Task: estimate the r2SCAN, from the Fermi surface result for Sc3GeAs2 in Immm.
Answer: mean plasma frequency 3.78 eV

Task: estimate the r2SCAN, from the Fermi surface result for MoPd3 intermetallic in R-3m, #166.
Answer: mean plasma frequency 6.57 eV

Q: What does r2SCAN, from the Fermi surface give for scandium hafnium nitride (Sc3HfN4) in Cmmm, #65?
A: The mean plasma frequency is 5.16 eV.

Q: What does r2SCAN+rVV10, from the Fermi surface give for yttrium palladium selenide (Y2PdSe) in Cmcm, #63?
A: The mean plasma frequency is 3.05 eV.